At the DFT-r2SCAN level, ordered Ti2In0.5Ga0.5N [P-6m2, hexagonal] shows an interband imaginary permittivity ε″ at 0.5 eV of 40, an interband imaginary permittivity ε″ at 0.75 eV of 33, an interband imaginary permittivity ε″ at 1 eV of 31, an interband imaginary permittivity ε″ at 1.25 eV of 25, an interband imaginary permittivity ε″ at 1.5 eV of 23 and an interband imaginary permittivity ε″ at 2 eV of 24.
According to DFT-r2SCAN, MgCo4B4 [P42/nmc, tetragonal] has an interband imaginary permittivity ε″ at 3 eV of 12 and an interband imaginary permittivity ε″ at 5 eV of 8.2.
At the r²SCAN+rVV10 level, Sr2NiSb2 [C2/m, monoclinic] shows an interband imaginary permittivity ε″ at 3 eV of 7.0 and an interband imaginary permittivity ε″ at 5 eV of 7.0.
At the DFT-r2SCAN level, La2Rh6Sb [C2/m, monoclinic] shows an interband imaginary permittivity ε″ at 0.5 eV of 83, an interband imaginary permittivity ε″ at 0.75 eV of 61, an interband imaginary permittivity ε″ at 1 eV of 51, an interband imaginary permittivity ε″ at 1.25 eV of 40, an interband imaginary permittivity ε″ at 1.5 eV of 30 and an interband imaginary permittivity ε″ at 2 eV of 20.
At the DFT-r2SCAN level, YRhH3 [Cmcm, orthorhombic] shows an interband imaginary permittivity ε″ at 3 eV of 8.5 and an interband imaginary permittivity ε″ at 5 eV of 5.1.
According to DFT-r2SCAN, SrRh2Zn2 [I4/mmm, tetragonal] has an interband imaginary permittivity ε″ at 3 eV of 12 and an interband imaginary permittivity ε″ at 5 eV of 4.5.
At the DFT-r2SCAN level, Pt6SnBi [P4/mmm] shows an interband imaginary permittivity ε″ at 0.5 eV of 31, an interband imaginary permittivity ε″ at 0.75 eV of 27, an interband imaginary permittivity ε″ at 1 eV of 25, an interband imaginary permittivity ε″ at 1.25 eV of 16, an interband imaginary permittivity ε″ at 1.5 eV of 17 and an interband imaginary permittivity ε″ at 2 eV of 35.
According to DFT-r2SCAN, Sc4SnSe3 [I4/mmm] has an interband imaginary permittivity ε″ at 3 eV of 8.5 and an interband imaginary permittivity ε″ at 5 eV of 7.5.
At the DFT-r2SCAN level, AgIn [P21/m] shows an interband imaginary permittivity ε″ at 0.5 eV of 76, an interband imaginary permittivity ε″ at 0.75 eV of 73, an interband imaginary permittivity ε″ at 1 eV of 53, an interband imaginary permittivity ε″ at 1.25 eV of 38, an interband imaginary permittivity ε″ at 1.5 eV of 28 and an interband imaginary permittivity ε″ at 2 eV of 19.
At the DFT-r2SCAN level, La2Pd6Si [Immm] shows an interband imaginary permittivity ε″ at 0.5 eV of 67, an interband imaginary permittivity ε″ at 0.75 eV of 55, an interband imaginary permittivity ε″ at 1 eV of 30, an interband imaginary permittivity ε″ at 1.25 eV of 24, an interband imaginary permittivity ε″ at 1.5 eV of 24 and an interband imaginary permittivity ε″ at 2 eV of 16.
According to DFT-r2SCAN, MoFe4Ru [F-43m, cubic] has an interband imaginary permittivity ε″ at 0.5 eV of 99, an interband imaginary permittivity ε″ at 0.75 eV of 60, an interband imaginary permittivity ε″ at 1 eV of 37, an interband imaginary permittivity ε″ at 1.25 eV of 40, an interband imaginary permittivity ε″ at 1.5 eV of 45 and an interband imaginary permittivity ε″ at 2 eV of 35.
At the r²SCAN+rVV10 level, La2SbO [P4/nmm, tetragonal] shows an interband imaginary permittivity ε″ at 3 eV of 9.2 and an interband imaginary permittivity ε″ at 5 eV of 6.3.
At the DFT-r2SCAN level, Sc2TiGa9 [P4/mmm, tetragonal] shows an interband imaginary permittivity ε″ at 3 eV of 19 and an interband imaginary permittivity ε″ at 5 eV of 11.
At the DFT-r2SCAN level, BaPd3As [P4/nmm, tetragonal] shows an interband imaginary permittivity ε″ at 3 eV of 11 and an interband imaginary permittivity ε″ at 5 eV of 5.4.
At the DFT-r2SCAN level, Ti4ZnInC2 [P-6m2] shows an interband imaginary permittivity ε″ at 3 eV of 14 and an interband imaginary permittivity ε″ at 5 eV of 11.
According to DFT-r2SCAN, Ca5Pd2Au2 [Cmce] has an interband imaginary permittivity ε″ at 3 eV of 5.9 and an interband imaginary permittivity ε″ at 5 eV of 3.9.
At the DFT-r2SCAN level, Y5Sn2Si2 [Cmce, orthorhombic] shows an interband imaginary permittivity ε″ at 3 eV of 11 and an interband imaginary permittivity ε″ at 5 eV of 8.8.
At the DFT-r2SCAN level, Ti4GaC3 MAX phase shows an interband imaginary permittivity ε″ at 3 eV of 15 and an interband imaginary permittivity ε″ at 5 eV of 12.
According to DFT-r2SCAN, Mg4NiBi [C2/c, monoclinic] has an interband imaginary permittivity ε″ at 3 eV of 17 and an interband imaginary permittivity ε″ at 5 eV of 4.0.
According to DFT-r2SCAN, YRu2Zn2C [P4/mmm, tetragonal] has an interband imaginary permittivity ε″ at 0.5 eV of 25, an interband imaginary permittivity ε″ at 0.75 eV of 32, an interband imaginary permittivity ε″ at 1 eV of 38, an interband imaginary permittivity ε″ at 1.25 eV of 21, an interband imaginary permittivity ε″ at 1.5 eV of 17 and an interband imaginary permittivity ε″ at 2 eV of 18.
At the DFT-r2SCAN level, Y3Pt2Sn4 [C2/m, monoclinic] shows an interband imaginary permittivity ε″ at 3 eV of 13 and an interband imaginary permittivity ε″ at 5 eV of 8.3.
At the DFT-r2SCAN level, Ca2Ru2Si2C [C2/m, monoclinic] shows an interband imaginary permittivity ε″ at 3 eV of 12 and an interband imaginary permittivity ε″ at 5 eV of 6.9.
According to DFT-r2SCAN, Ag4Si [P-421c, tetragonal] has an interband imaginary permittivity ε″ at 0.5 eV of 64, an interband imaginary permittivity ε″ at 0.75 eV of 24, an interband imaginary permittivity ε″ at 1 eV of 15, an interband imaginary permittivity ε″ at 1.25 eV of 16, an interband imaginary permittivity ε″ at 1.5 eV of 31 and an interband imaginary permittivity ε″ at 2 eV of 34.
At the r²SCAN+rVV10 level, Pt2Bi2Te [P21/m, monoclinic] shows an interband imaginary permittivity ε″ at 0.5 eV of 87, an interband imaginary permittivity ε″ at 0.75 eV of 62, an interband imaginary permittivity ε″ at 1 eV of 43, an interband imaginary permittivity ε″ at 1.25 eV of 29, an interband imaginary permittivity ε″ at 1.5 eV of 27 and an interband imaginary permittivity ε″ at 2 eV of 23.